First-principles data

tetragonal platinum monosulfide / PET-OMat-S (machine-learned potential) / bulk modulus: 113 GPa
CoFeMn (I4mm, #107) / MACE-MPA-0 (machine-learned potential) / bulk modulus: 94 GPa